Formula; Symmetry; Case; Method; Remark; Result
Ge7Si; R3; -; GFN1-xTB (tight binding); -; volume 22.2 Å³ per atom
In2AlP2Sb; P3m1; -; DFT (PBEsol); -; "lattice constant a 4.213 Å; lattice constant c 20.70 Å"
PdPtSi2; Pmn2_1; Sb on the Si site (Sb_Si) (site 2 of 2), 6.25% Sb substitution; r2SCAN meta-GGA; -; "lattice constant a 3.587 Å; lattice constant b 5.635 Å; lattice constant c 6.061 Å; mean distance from the doped site to its 8 nearest neighbours 2.743 Å; change in volume per atom 2.440 %"
AlAs2In2P; Cm; -; DFT-LDA; -; "longitudinal speed of sound in a polycrystal 4.848 km/s; transverse speed of sound in a polycrystal 2.645 km/s; elastic Debye temperature 302.2 K"
BiSbSeTe2; R3m; -; PBE+D3(BJ); -; "lattice constant a 4.247 Å; lattice constant c 29.23 Å"
HfLi2MoO6; R3; neutral Li vacancy (V_Li) (3-fold site), 40-atom cell, chemical potentials of the pure elements; DFT (PBEsol); -; formation energy 4.98 eV
Ca4OPSb(100); I4mm; film thickness 11.3 Å; DFT (PBEsol); -; surface energy 0.89 J/m²
Ta4WC5; I4/m; -; DFT (PBE); -; density of states within about 0.2 eV of the Fermi level 0.346 states/eV per atom
D019 MoCo3; P63/mmc; (0001) surface, 8.2 Å film; r2SCAN meta-GGA; doubtful; work function 4.88 eV
GeSiW(001); Cmcm; film thickness 4.6 Å; DFT (PBE); -; density of states within about 0.2 eV of the Fermi level 0.838 states/eV per atom
AgLi2Sn2; I4_1/amd; -; PET-MAD-S 1.6 (machine-learned potential); -; formation energy -0.33 eV per atom
CGe2Si3; Cm; neutral C-on-Ge antisite (C_Ge), supercell size: 30 atoms; DFT-LDA; -; density of states within about 0.4 eV of the Fermi level 0.075 states/eV per atom
As2MgO6; C2/m; -; SCAN; doubtful: it includes the strain energy of another functional's geometry; formation energy -1.65 eV per atom
CoHfIrSi2(110); Cmme; film thickness 7.1 Å; DFT (PBEsol); -; surface energy 2.27 J/m²
LaLuO3 (lanthanum lutetium oxide); Imma; -; DFT (PBEsol); -; electron effective mass 0.78 electron masses
CLi; Immm; B on the C site (B_C), substitution level 1/16; SCAN; -; "net spin moment of the cell 1 μB; largest spin moment on one atom 0.145 μB"
Si2Sn(010); Imm2; 12.3 Å film with H-terminated surfaces; PET-MAD-S 1.6 (machine-learned potential); -; surface energy relative to the bulk and H2 molecules 0.407 J/m²
SSeZr; Imma; -; r2SCAN meta-GGA; -; "lattice constant a 7.462 Å; lattice constant b 7.654 Å; lattice constant c 10.60 Å; density 4.440 g/cm³; mean distance to the nearest neighbour 2.613 Å; shortest distance between two atoms 2.570 Å"
Al2Ti; -; (010) slab, about 12 Å thick, with cobalt in place of the outermost aluminum; DFT (PBE); doubtful; largest spin moment on one atom 0.350 μB
CuSi2P3; P3m1; -; DFT (PBE); -; "lattice constant a 3.742 Å; lattice constant c 9.067 Å"
Fe6Co5Ni; Pmmm; -; vdW-DF; -; "density of states within about 0.4 eV of the Fermi level 0.857 states/eV per atom; spin polarisation near the Fermi level -64.93 %; largest spin moment on one atom 2.741 μB"
Ag3AuCuNi3Sn4; P2/m; -; BLYP; -; formation energy 0.16 eV per atom
MoSe2 (molybdenum diselenide); -; 2D sheet, biaxial strain ε∥ = +0.5%; DFT (PBEsol); -; electron affinity 3.85 eV
HfTiO4 (hafnium titanate); C2/m; (100) surface plane, film thickness 10.1 Å; DFT (PBEsol); -; ionization energy 5.98 eV